## bimolecular gas-phase exchange Nb(CH3O)5 + SiH2Cl2 → Nb(CH3O)4Cl + SiH2ClOCH3
PBE0-D3(BJ)//ωB97X-D3(BJ) results
remark: not checked against measurements
reaction enthalpy at 298 K: -50.3 kJ/mol

## gas-phase reaction BHCl2 → BCl + HCl
r2SCAN+rVV10//PBE0-D3(BJ) results
remark: not checked against measurements
reaction enthalpy at 298 K: 369.5 kJ/mol

## gas-phase oxidative addition of SiH4 to MoBr4 to form MoH(SiH3)Br4
PW6B95-D3(BJ)//ωB97X-D3(BJ) results
remark: the same calculation in ωB97M-V missed its lab check on transition metals' reaction enthalpies; a species has a lower, rearranged form
reaction enthalpy at 298 K: 110.8 kJ/mol

## the gas-phase reaction Ir(allyl)(CO)2 + NH3 → Ir(NH2)(CO)2 + propene
PBE0-D3(BJ) results
remark: not checked against measurements
reaction enthalpy at 298 K: 74.9 kJ/mol
reaction entropy at 298 K and 1 bar: 31 J/(mol K)

## gas-phase oxidative addition of H2 to Pt(PF3)3 to form PtH2(PF3)3
PW6B95-D3(BJ)//ωB97X-D3(BJ) results
remark: the same calculation in ωB97M-V missed its lab check on transition metals' reaction enthalpies; the path may end in a higher isomer of the product
reaction enthalpy at 298 K: 5.1 kJ/mol

## the gas-phase reaction Sn(nPr)4 → SnH(nPr)3 + propene
r2SCAN-D4//PBE0-D3(BJ) results
remark: not checked against measurements
reaction enthalpy at 298 K: 101.6 kJ/mol

## gas-phase oxidative addition Rh(EtCp) + Si2H6 → Rh(EtCp)(SiH3)2
r2SCAN-D4//ωB97X-D3(BJ) results
remark: the same calculation in ωB97M-V missed its lab check on transition metals' reaction enthalpies; a species has a lower, rearranged form
reaction enthalpy at 298 K: -257.0 kJ/mol

## abstraction reaction SiH2(CH3)2 + Br → SiH(CH3)2 + HBr in the gas phase
PBE0-D3(BJ)//ωB97X-D3(BJ) results
reaction enthalpy at 298 K: 14.4 kJ/mol

## the gas-phase reaction Si(CH3)3(N(C(CH3)(NCH3))(CH3)) → Si(CH3)(N(C(CH3)(NCH3))(CH3)) + C2H6
r2SCAN-D4//PBE0-D3(BJ) results
remark: not checked against measurements
reaction enthalpy at 298 K: 166.2 kJ/mol

## gas-phase reaction SiPh(OMe)3 + HF → SiPhF(OMe)2 + MeOH
r2SCAN-D4//PBE0-D3(BJ) results
remark: not checked against measurements
reaction enthalpy at 298 K: -40.8 kJ/mol

## reaction of SnCl4 with SiHCl3 to form Sn(SiCl3)Cl3 and HCl in the gas phase
PW6B95-D3(BJ)//ωB97X-D3(BJ) results
remark: not checked against measurements
reaction enthalpy at 298 K: 45.6 kJ/mol

## the gas-phase reaction Ta((CH3)3CN)(N(CH3)2)3 → Ta((CH3)3CN)(CH3NCH2)(N(CH3)2) + HN(CH3)2
r2SCAN+rVV10//PBE0-D3(BJ) results
remark: not checked against measurements
reaction enthalpy at 298 K: 267.8 kJ/mol

## bimolecular gas-phase exchange ZnCl2 + AlI3 → ZnClI + AlClI2
PBE0-D3(BJ)//ωB97X-D3(BJ) results
remark: not checked against measurements
reaction enthalpy at 298 K: -31.8 kJ/mol

## gas-phase reaction SiFI3 → SiFI + I2
r2SCAN+rVV10//PBE0-D3(BJ) results
remark: not checked against measurements
reaction enthalpy at 298 K: 298.3 kJ/mol

## the gas-phase reaction MoO2Br2 + Si(NH2)4 → MoO(OSi(NH2)3)(NH2)Br2, second reactant: a molecular model of an amino group; surface modeled: silicon nitride
PW6B95-D3(BJ)//ωB97X-D3(BJ) (ωB97X-V for some structures) results
remark: not checked against measurements; the new group bends back onto the metal, which a surface may not allow
reaction enthalpy at 298 K: -69.1 kJ/mol

## the gas-phase ligand exchange Mo(CH2CHCH2)Cp(CO)2 + AlH3 → MoHCp(CO)2 + AlH2(CH2CHCH2)
PW6B95-D3(BJ)//ωB97X-D3(BJ) results
remark: not checked against measurements
reaction enthalpy at 298 K: 119.1 kJ/mol

## gas-phase reaction In(NEt2)3 → InH(NEt2)2 + EtN=CHMe
r2SCAN-D4//PBE0-D3(BJ) results
remark: not checked against measurements
reaction enthalpy at 298 K: 74.4 kJ/mol

## gas-phase reaction Hf(NEtMe)(OMe)3 → HfH(OMe)3 + MeN=CHMe
r2SCAN-D4//PBE0-D3(BJ) results
remark: not checked against measurements
reaction enthalpy at 298 K: 169.4 kJ/mol

## gas-phase oxygen transfer Ru(tmm)(CO)2 + N2O → RuO(tmm)(CO)2 + N2, tmm: trimethylenemethane
PBE0-D3(BJ)//ωB97X-D3(BJ) results
remark: the same calculation in ωB97M-V missed its lab check on transition metals' reaction enthalpies; a species has a lower, rearranged form
reaction enthalpy at 298 K: -58.1 kJ/mol

## the gas-phase reaction CH3C(O)CHO → OCHCO + CH3
ωB97M-V//PBE0-D3(BJ) results
remark: not checked against measurements
reaction enthalpy at 298 K: 343.2 kJ/mol

## the gas-phase ligand exchange RhCl(PF3)2 + BH3 → RhH(PF3)2 + BH2Cl
ωB97M-V//ωB97X-D3(BJ) results
remark: not checked against measurements
reaction enthalpy at 298 K: -7.9 kJ/mol
Gibbs energy of reaction at 100 °C and 1 bar: -15.5 kJ/mol
Gibbs energy of reaction at 200 °C and 1 bar: -17.9 kJ/mol
Gibbs energy of reaction at 300 °C and 1 bar: -20.4 kJ/mol
Gibbs energy of reaction at 400 °C and 1 bar: -23.0 kJ/mol

## the gas-phase ligand exchange Ga(C2H5)3 + Si2H6 → GaH(C2H5)2 + CH3CH2SiH2SiH3
r2SCAN-D4//ωB97X-D3(BJ) results
remark: not checked against measurements
reaction enthalpy at 298 K: -11.4 kJ/mol

## bimolecular gas-phase exchange TaF5 + Al(CH3)2Cl → TaClF4 + Al(CH3)2F
r2SCAN-D4//ωB97X-D3(BJ) results
remark: not checked against measurements
reaction enthalpy at 298 K: 8.1 kJ/mol

## the gas-phase reaction Al(iPr-amd)I2 → Al(CH3)I2 + CH3CH(CH3)NCNCH(CH3)CH3, iPr-amd: N,N'-diisopropylacetamidinate
CCSD(T)//PBE0-D3(BJ) results
remark: not checked against measurements
reaction enthalpy at 298 K: 291.6 kJ/mol

## gas-phase reaction Ti(OtBu)4 + SiH4 → TiH(OtBu)3 + SiH3(OtBu)
ωB97M(2)//PBE0-D3(BJ) results
remark: not checked against measurements
reaction enthalpy at 298 K: 77.2 kJ/mol

## gas-phase abstraction Cu(acac)2 + H → Cu(CH3C(O)CHC(CH2)O)(acac) + H2, acac: acetylacetonate
PW6B95-D3(BJ)//ωB97X-D3(BJ) results
remark: the same calculation in ωB97M-V missed its lab check on transition metals' reaction enthalpies
reaction enthalpy at 298 K: -42.9 kJ/mol

## gas-phase reaction CH2CHOH → CH2CO + H2
RPBE//PBE0-D3(BJ) results
remark: not checked against measurements
reaction enthalpy at 298 K: 45.0 kJ/mol

## reaction of AlH(CH3)2 with SiH2Cl2 to form AlH(SiHCl2)(CH3) and CH4 in the gas phase
PBE0-D3(BJ)//ωB97X-D3(BJ) results
remark: not checked against measurements
reaction enthalpy at 298 K: -14.2 kJ/mol

## the gas-phase protolysis TaF5 + (CH3)2NNH2 → Ta(CH3N(CH3)NH)F4 + HF
r2SCAN-D4//ωB97X-D3(BJ) results
remark: the same calculation in ωB97M-V missed its lab check on transition metals' reaction enthalpies
reaction enthalpy at 298 K: 25.4 kJ/mol

## gas-phase reaction Ru(MeCp)2 → Ru(MeCp) + MeCp
r2SCAN+rVV10//PBE0-D3(BJ) results
remark: not checked against measurements
reaction enthalpy at 298 K: 570.6 kJ/mol

## gas-phase reaction AlH2(OiPr) → AlH3 + Me2CO
ωB97M-V//PBE0-D3(BJ) results
remark: not checked against measurements
reaction enthalpy at 298 K: 185.8 kJ/mol
Gibbs energy of reaction at 298 K and 1 bar: 140 kJ/mol
Gibbs energy of reaction at 500 K and 1 bar: 109 kJ/mol
Gibbs energy of reaction at 700 K and 1 bar: 79 kJ/mol

## the gas-phase reaction Al(C2H5)I2 → AlI2 + C2H5
optB88-vdW//PBE0-D3(BJ) results
remark: not checked against measurements
reaction enthalpy at 298 K: 285.0 kJ/mol